Computed values

intermetallic ZrVPd6 in #123 by r2SCAN -> smallest palladium–palladium separation d_min 2.76 Å, shortest V–Pd bond length 2.76 Å, shortest Zr–Pd bond length 2.79 Å
BaHI in P4/nmm by r²SCAN+rVV10 -> stiffness matrix element C11 54.9 GPa, stiffness matrix element C12 22.5 GPa, stiffness matrix element C13 20.6 GPa, stiffness matrix element C33 35.8 GPa, stiffness matrix element C44 20.3 GPa, stiffness matrix element C66 25.0 GPa
intermetallic CaAu2Bi in #225 by r2SCAN -> interband ε_2 at 0.5 eV 43, interband ε_2 at 0.75 eV 28, interband ε_2 at 1 eV 28, interband ε_2 at 1.25 eV 29, interband ε_2 at 1.5 eV 24, interband ε_2 at 2 eV 13
intermetallic Pd2Cu2Al3 in #166 by r2SCAN -> shortest Pd–Al bond length 2.57 Å, shortest Cu–Al bond length 2.59 Å
Ca3Cu4Ga2 in C2/m by r2SCAN -> bare intraband plasma frequency ħω_p 4.00 eV, lowest unscreened intraband plasma energy over electric-field directions 2.26 eV, lowest-energy plasmon 3.32 eV, transparency bandwidth above the plasmon resonance 0.00 eV, Q_LSP (−ε′/ε″) at 633 nm 0.75, opaque-surface solar absorptance α_sol 33 %
intermetallic Sr2CuZn6Al in #166 by r2SCAN -> ρλ along the worst axis 22.7 ×10⁻¹⁶ Ω m²
C16H9ClF3N3O2 in #7 by HSE06 -> calculated energy gap 3.99 eV
Fe(N2H4)(PO4) in #56 by r2SCAN -> mean local plus induced spin moment per Fe atom 5 Bohr magnetons
EuHfS3 (europium hafnium sulfide) in #62 by HSE06 -> calculated minimum vertical gap between the valence and conduction bands 1.22 eV
intermetallic BaCaAu2 in #123 by r2SCAN -> σ_abs/V for a small spherical nanoparticle in water at λ = 400–700 nm 29 μm²/μm³, σ_abs/V for a small spherical nanoparticle in water at λ = 700–1350 nm 10 μm²/μm³
ZnGa2AlAs4 (zinc gallium aluminum arsenide) in #121 by r2SCAN -> Ga quadrupolar coupling constant C_Q (absolute value) 1.14 MHz, highest nuclear quadrupole resonance frequency of gallium 0.568 MHz, EFG V_zz (Al) -0.28 ×10²¹ V/m², (V_xx − V_yy)/V_zz at the Al site 0.00, Al quadrupolar coupling constant C_Q (absolute value) 0.996 MHz, highest nuclear quadrupole resonance frequency of aluminum 0.299 MHz
Hf2ZrC3 (hafnium zirconium carbide) in #164 by r2SCAN -> bare intraband plasma frequency ħω_p 3.53 eV, lowest-energy plasmon 16.35 eV, opaque-surface solar absorptance α_sol 52 %, T_vis of a 10 nm film 33 %, hyperbolic spectral bandwidth Δ(ħω) 0.00 eV, mean imaginary part of the interband dielectric function from 800 to 2500 nm 24